Calculated properties

Al<sub>2</sub>Pd<sub>6</sub>Pt<sub>3</sub>Ni<sub>5</sub> (C2) | r2SCAN meta-GGA (remark: doubtful) | net magnetic moment μ 0.32 μB/atom
ZnAu<sub>5</sub>Sr (I-4m2) | HSE06 hybrid DFT | computed band gap 0.00 eV
CuAg<sub>2</sub>Au<sub>5</sub> (C2/m), neutral Cu self-interstitial (Cu<sub>i</sub>), pure-element reservoirs, 32-atom supercell | r2SCAN meta-GGA | formation enthalpy 1.66 eV
Hf2ZrTi2S10 (P-3m1), neutral S vacancy (site 3 of 5), 45-atom cell | r2SCAN+D3(BJ) | mean radial displacement of the defect's first coordination shell (positive outward) 0.275 Å | largest host-atom relaxation distance 0.299 Å
AgCo<sub>4</sub>Hf (F-43m), Rh replacing Co (Rh<sub>Co</sub>), site fraction 1/16 | AM05 | DOS within ~0.4 eV of E<sub>F</sub> 1.238 states/eV per atom | near-E<sub>F</sub> spin polarization -60.84 % | maximum local spin moment 1.364 μB
Hf3Zr2Se6Te4 (P3m1), V substituting for Zr (site 1 of 2), 1 in 6 | r2SCAN meta-GGA (remark: doubtful: it includes the strain energy of another functional's geometry) | ΔE<sub>sub</sub> 2.24 eV
GaInYLa (P4mm), neutral In antisite on the La site (In<sub>La</sub>), pure-element reservoirs, 32-atom supercell | HSE06 hybrid DFT (remark: doubtful: it includes the strain energy of another functional's geometry) | formation enthalpy 0.70 eV
Al<sub>2</sub>GaCr (I4/mmm), Co replacing Cr (Co<sub>Cr</sub>), site fraction 1/8 | DFT (PBEsol) | ΔE<sub>sub</sub> 0.12 eV
Ti3Cu3O (Fd-3m), Ag substituting for Ti, 1 in 12 | r2SCAN meta-GGA | ΔE<sub>sub</sub> 1.62 eV
Sn<sub>2</sub>Zn<sub>2</sub>Ba<sub>3</sub> (C2/m), Y replacing Ba (Y<sub>Ba</sub>) (8-fold site), site fraction 1/12 | DFT (PBEsol) | ΔE<sub>sub</sub> 0.10 eV
MgAg2Cu (Fm-3m) | EAM (force field) (remark: without LO-TO splitting) | highest-frequency Γ mode without LO–TO splitting 295 cm⁻¹
Ag3In (I4/mmm), (100) surface, 8.3 Å film | HSE06 hybrid DFT (remark: doubtful) | DOS within ~0.2 eV of E<sub>F</sub> 0.260 states/eV per atom
(11-20)-oriented CuMgNaF<sub>6</sub> surface (P312), 10.3 Å slab | HISS (remark: doubtful: the run may have ended in a false, metastable or unconverged electronic or spin state) | VBM depth below vacuum 10.64 eV
Al<sub>4</sub>Ga<sub>3</sub>BN<sub>8</sub> (Cm), neutral vacancy on the Al sublattice (V<sub>Al</sub>) (site 3 of 3), pure-element reservoirs, 32-atom supercell | HSE06 hybrid DFT (remark: doubtful: the cell, or its vacuum, may be too small for this result) | formation enthalpy 8.00 eV
Cu<sub>5</sub>PtCo<sub>2</sub> (Cmmm), Zn replacing Co (Zn<sub>Co</sub>) (next to 2 Co and 10 Cu), site fraction 1/8 | DFT (PBEsol) (remark: doubtful) | total spin moment per cell 11.61 μB
Pt<sub>2</sub>MoSeS<sub>4</sub>Te (P1) | rev-vdW-DF2 (remark: doubtful: the gap is so narrow that the bands may be crossed or inverted) | computed band gap 0.05 eV
YBiC3N6 (R3c) | MACE-MPA-0 (machine-learned potential) | enthalpy of formation -0.41 eV per atom
(010)-oriented ZrRb<sub>2</sub>Cl<sub>4</sub>Br<sub>2</sub> surface (C2/m), 7.2 Å slab | DFT (PBEsol) | conduction band minimum below the vacuum level 3.67 eV
Ga<sub>2</sub>Zn<sub>2</sub>SrBa<sub>2</sub> (R-3m), neutral Ba antisite on the Sr site (Ba<sub>Sr</sub>), pure-element reservoirs, 28-atom supercell | HSE06 hybrid DFT (remark: doubtful: it includes the strain energy of another functional's geometry) | formation enthalpy 0.22 eV
hcp cobalt, substitutional Li impurity (Li<sub>Co</sub>), site fraction 1/36 | r2SCAN meta-GGA | lattice constant a 2.467 Å | unit cell dimension c 4.021 Å | average distance from the impurity site to the 12 nearest atoms 2.479 Å | per-atom volume change ΔV/V<sub>0</sub> 0.154 %
B2 CuPd | MS-PBEl | DOS within ~0.4 eV of E<sub>F</sub> 1.113 states/eV per atom
rhombohedral bismuth ferrite (R3c) | HSE06 hybrid DFT | computed widest gap in the density of states around E<sub>F</sub> 3.507 eV | computed gap between the highest occupied and lowest unoccupied levels 3.507 eV | maximum local spin moment 4.065 μB; vs experiment: ordered moment = 3.75 μB (R3c, for Fe)
fluorite-type PtSn2 (Fm-3m), (110) surface, 6.8 Å film | r2SCAN+SOC | work function Φ 4.51 eV
Cd4HgO5 (I4/m), (001) surface, 7.1 Å film | N12 (remark: doubtful: the average over energy may be far from the value at the Fermi level itself, and can even change the other way) | DOS within ~0.2 eV of E<sub>F</sub> 0.268 states/eV per atom
Al<sub>2</sub>Zn<sub>4</sub>Sc<sub>3</sub> (C2/m) | PET-OMAD-S (machine-learned potential) | cell volume per atom 17.2 Å³ per atom
BaSbAs<sub>2</sub> (C2/m), Pb replacing Sb (Pb<sub>Sb</sub>), site fraction 1/8 | HSE06 hybrid DFT | DOS within ~0.4 eV of E<sub>F</sub> 0.126 states/eV per atom
PtTa<sub>4</sub> (I4/m) | r2SCAN+D3(BJ)+SOC | cell volume per atom 17.1 Å³ per atom
Sn<sub>3</sub>AlIr<sub>4</sub>La<sub>2</sub> (P-4m2), neutral H interstitial (H<sub>i</sub>), pure-element reservoirs, 30-atom supercell | r2SCAN meta-GGA | formation enthalpy -0.31 eV
ordered Sn<sub>0.25</sub>Si<sub>0.75</sub> (Pmmn) | r2SCAN meta-GGA | cell volume per atom 23.4 Å³ per atom
Al<sub>2</sub>FeMn (Fm-3m), neutral Fe antisite on the Al site (Fe<sub>Al</sub>), periodic cell with 32 atoms | r2SCAN+rVV10 | DOS within ~0.4 eV of E<sub>F</sub> 0.618 states/eV per atom | near-E<sub>F</sub> spin polarization -44.07 % | maximum local spin moment 3.432 μB
(110)-oriented Au<sub>3</sub>TiMg<sub>2</sub> surface (P4/mmm), 8.9 Å slab | HSE06 hybrid DFT (remark: doubtful) | near-E<sub>F</sub> spin polarization 5.89 %
WTa<sub>3</sub>Zr<sub>2</sub>C<sub>6</sub> (P-3m1), neutral O interstitial (O<sub>i</sub>), pure-element reservoirs, 36-atom supercell | r2SCAN meta-GGA | formation enthalpy 1.09 eV